DFT results

r²SCAN run on Sr₂BiAlO₆ [No. 14] finished: nearest neighbours (Al–O) = 1.93 Å, nearest neighbours (Bi–O) = 2.09 Å, nearest neighbours (Sr–O) = 2.53 Å
r2SCAN+rVV10 run on YAuTe₂ [No. 38] finished: nearest neighbours (Au–Te) = 2.86 Å, nearest neighbours (Y–Te) = 3.10 Å
r²SCAN run on Ru₂RhPt₆ [No. 12] finished: nearest neighbours (Ru–Ru) = 2.63 Å, nearest neighbours (Ru–Pt) = 2.68 Å, nearest neighbours (Rh–Pt) = 2.69 Å
r2SCAN+rVV10 run on Ba2GeTe5 [Pnma] finished: nearest neighbours (Ge–Te) = 2.59 Å, nearest neighbours (Te–Te) = 2.81 Å, nearest neighbours (Ba–Te) = 3.56 Å
r²SCAN run on RbEr₂Cu₃S₅ [No. 63] finished: nearest neighbours (Cu–S) = 2.28 Å, nearest neighbours (Er–S) = 2.64 Å, nearest neighbours (Rb–S) = 3.29 Å
r²SCAN run on Sr₂Nb₂O₅N [No. 123] finished: nearest neighbours (Nb–N) = 1.98 Å, nearest neighbours (Nb–O) = 2.02 Å, nearest neighbours (Sr–O) = 2.82 Å, nearest neighbours (Sr–N) = 2.85 Å
r2SCAN+rVV10 run on C16H11BrO2 [P-1] finished: nearest neighbours (C–H) = 1.08 Å, nearest neighbours (C–O) = 1.21 Å, nearest neighbours (C–C) = 1.34 Å, nearest neighbours (C–Br) = 1.90 Å
r2SCAN+rVV10 run on AgTe₂Se₄ [No. 2] finished: nearest neighbours (Ag–Se) = 2.64 Å, nearest neighbours (Te–Se) = 2.79 Å
r2SCAN+U+rVV10 run on K₂MoI₄Cl₂ [No. 12] finished: nearest neighbours (Mo–Cl) = 2.37 Å, nearest neighbours (Mo–I) = 2.80 Å, nearest neighbours (K–Cl) = 3.25 Å
r²SCAN run on Ba3InGa [C2/m] finished: nearest neighbours (Ga–Ga) = 2.79 Å, nearest neighbours (Ba–Ga) = 3.26 Å, nearest neighbours (Ba–In) = 3.56 Å
r2SCAN+rVV10 run on C₄H₅N₃S [No. 2] finished: nearest neighbours (H–N) = 1.03 Å, nearest neighbours (C–H) = 1.08 Å, nearest neighbours (C–N) = 1.17 Å, nearest neighbours (C–S) = 1.75 Å
r2SCAN+rVV10 run on Cs4VS4 [P42/nmc] finished: nearest neighbours (V–S) = 2.23 Å, nearest neighbours (Cs–S) = 3.52 Å
r2SCAN+rVV10 run on CeNpBr₆ [No. 12] finished: nearest neighbours (Np–Br) = 2.88 Å, nearest neighbours (Ce–Br) = 2.90 Å
r2SCAN+rVV10 run on NaAgBiCl₅ [No. 15] finished: nearest neighbours (Ag–Cl) = 2.56 Å, nearest neighbours (Na–Cl) = 2.66 Å, nearest neighbours (Bi–Cl) = 2.70 Å
r2SCAN+U+rVV10 run on Hg₂CrF₈ [No. 12] finished: nearest neighbours (Cr–F) = 1.81 Å, nearest neighbours (Hg–F) = 2.19 Å
r²SCAN run on La2Ru2Ge2B [C2/m] finished: nearest neighbours (Ru–B) = 1.96 Å, nearest neighbours (Ru–Ge) = 2.45 Å, nearest neighbours (La–B) = 2.85 Å
r²SCAN run on Ca₈In₂Sn [No. 12] finished: nearest neighbours (Ca–In) = 3.21 Å, nearest neighbours (Ca–Sn) = 3.23 Å
r2SCAN+rVV10 run on Ga3AsSe3 [Cm] finished: nearest neighbours (Ga–Se) = 2.33 Å, nearest neighbours (Ga–As) = 2.43 Å
r²SCAN run on Ba₈Zn [No. 69] finished: nearest neighbours (Ba–Zn) = 3.54 Å, nearest neighbours (Ba–Ba) = 3.81 Å
r2SCAN+rVV10 run on C₇H₉BrClNO₄ [No. 2] finished: nearest neighbours (H–N) = 1.03 Å, nearest neighbours (C–H) = 1.08 Å, nearest neighbours (C–C) = 1.38 Å, nearest neighbours (O–Cl) = 1.44 Å, nearest neighbours (C–Br) = 1.90 Å
r²SCAN run on BaYPd₂P₂ [No. 164] finished: nearest neighbours (Pd–P) = 2.42 Å, nearest neighbours (Y–P) = 3.04 Å, nearest neighbours (Ba–Pd) = 3.39 Å
r²SCAN run on Ta₄RuC₂ [No. 63] finished: nearest neighbours (Ta–C) = 2.18 Å, nearest neighbours (Ta–Ru) = 2.56 Å
r²SCAN run on AlTiTaO₆ [No. 163] finished: nearest neighbours (Al–O) = 1.90 Å, nearest neighbours (Ti–O) = 1.95 Å, nearest neighbours (Ta–O) = 2.00 Å
r2SCAN+rVV10 run on RbKCo₂Se₄ [No. 5] finished: nearest neighbours (Co–Se) = 2.30 Å, nearest neighbours (K–Se) = 3.41 Å, nearest neighbours (Rb–Se) = 3.45 Å